DFT results

first transition state in the aqueous cleavage of the Si-Si bond of SiH(GeH3)2-SiH3 (a cluster model of SiGe) by HF2⁻, 3 further explicit waters, etchant at 1 mol/L, associative path; at this point: Si-F forms and 2 H transfers; ωB97M-V/SMD//B3LYP-D4; Wiberg bond index of the Si–Si bond to the leaving group 0.99; partial charge on the central Si from IAO population analysis 0.30 e; net atomic charge of the leaving Si from IAO population analysis 0.39 e; Wiberg bond index of the forming Si–F bond 0.16
(2×2) phase of fcc-site O on Ir(111) at 1/4 ML coverage, C atom (in C4F5; bonded to 2 F and C, and to Ir of the surface) of reacted hexafluorobutadiene (split into F (on Ir) and C4F5 (on Ir and O)), surface concentration Γ = 0.98 nm⁻²; r²SCAN+rVV10 (remark: other products may be lower); shortest C–F bond 1.37 angstrom; length of the longest carbon–fluorine bond 1.38 angstrom; d_C-C 1.52 angstrom; C–Ir(surf) bond length 2.08 angstrom; height above the topmost non-hydrogen atom of the adsorbate-free surface 0.8 angstrom
HfO₂:Cd (Pca2₁, 6.25% cation-site substitution, 3.12% of O sites vacant for charge balance), zero stress, one Hf₃₀Cd₂O₆₂ special quasirandom structure (SQS); r²SCAN+rVV10; CN_eff(Cd) 5.5; mean interatomic distance from Cd to its bonded neighbors 2.274 angstrom; CN_eff(Hf) 6.6; mean interatomic distance from Hf to its bonded neighbors 2.125 angstrom; CN_eff(O) 3.4; mean interatomic distance from O to its bonded neighbors 2.128 angstrom
gaseous [MgBr2]2, name: magnesium dibromide dimer; binary-encounter-Bethe (BEB) theory on Hartree-Fock orbitals with an ωB97M-V threshold (remark: not checked against measurements); total ionisation cross section σ_ion for 100 eV electrons 18.5 Å²; total ionisation cross section σ_ion for 200 eV electrons 13.6 Å²; total ionisation cross section σ_ion for 500 eV electrons 7.52 Å²; total ionisation cross section σ_ion for 1000 eV electrons 4.44 Å²
clean Si(001)-2×1 with +1.5% in-plane biaxial strain, reaction As (adatom) + Si (top layer) → As (top layer) + Si (adatom) (an adatom's exchange into the top layer), A = 2.44 nm² per surface cell; r²SCAN+rVV10 (remark: not checked against measurements; a bare dimer is flat rather than buckled in some state; a structure isn't fully relaxed; on this stretched face a flat dimer may be lower; the path was followed in a higher electronic state); E_act 1.15 eV; reverse barrier from an intermediate 1.52 eV
substitutional Ru at the Ir site 3.5 Å below the Si-terminated IrSi(011) surface, axis convention b < a < c; rev-vdW-DF2; height of the ruthenium atom over the uppermost atoms of the pristine surface -3.55 angstrom; off-site displacement of Ru 0.13 angstrom; r(Ru–nearest Si) 2.40 angstrom; r(Ru–nearest Ir) 2.85 angstrom; QTAIM charge of Ru -0.62 e; largest host-lattice atomic displacement u_max 0.22 angstrom
GaN(0001):H, neutral Zn atom on Ga's site, H adatoms at 0.75 per surface atom, 1.05 nm² cell; r²SCAN+rVV10 (remark: the polar slab has an unscreened field); Bader charge of the Zn atom (in the top atomic layer (a covered site)) 1.05 e; Bader charge of the Zn atom (in the top atomic layer (a threefold site)) 1.11 e; Bader charge of the Zn atom (in the third atomic layer) 1.12 e; Bader charge of the Zn atom (in the fifth atomic layer) 1.13 e
polar o-phase (Pca21) ZrO₂ (111) film with 8 layers of metal ions and vacuum on both sides, polar along c, F⁻ addition (positive face) paired with O-to-F exchange (negative face), 1 of each per cell, in-plane area 46 Å²; r²SCAN+rVV10 (remark: not checked against measurements); mean metal–ligand bond distance ⟨d⟩ in metal layer 7 numbered from the positive polar face 2.147 angstrom; mean metal–ligand bond distance ⟨d⟩ in metal layer 8 numbered from the positive polar face 2.120 angstrom
gas-phase dissociative ionization e⁻ + AlMe2(dmae) → AlMe2 + dmae⁺ (rearranged) + 2 e⁻, dmae: 2-dimethylaminoethoxo; B2GP-PLYP-D3(BJ)//ωB97X-D3(BJ) (remark: not checked against measurements); thermochemical threshold at 0 K 10.70 eV
aqueous conversion of [CoF(H2O)5]²⁺ (octahedral, singlet) to [CoF(H2O)5]²⁺ (octahedral, quintet); r²SCAN-D4/SMD//B3LYP-D4 with no outer waters (remark: not checked against measurements); ΔG° at 25 °C 12.9 kJ/mol
amorphous Al2O3 with 7.2 OH per nm², WCl5 adsorbed on a full inhibitor layer of bis(dimethylamino)dimethylsilane (bound by SiMe2(NMe2)2 + H* → SiC4H12N* + C2H7N; 1.8 per nm²), 1.11 nm² cell; transition-state theory on rev-vdW-DF2//r²SCAN+rVV10 (remark: not checked against measurements; it binds more strongly between the inhibitors; one patch of a glass that a learned potential made; rates may be too high at low temperature; the slab has a lower form; with estimated vibrations); log10 k_des (k_des in s⁻¹) for desorption of the intact molecule at 250 °C 12.1
elementary step H₂O* + I* → HI* + OH* on W(110); harmonic transition-state theory on RPBE//rev-vdW-DF2; log10 k_fwd (s⁻¹ per site, unit coverages) at 200 °C -1.2; log10 k_fwd (s⁻¹ per site, unit coverages) at 300 °C 1.1; log10 k_fwd (s⁻¹ per site, unit coverages) at 400 °C 2.7; log10 kb (s⁻¹ per site, unit coverages) at 300 °C 11.7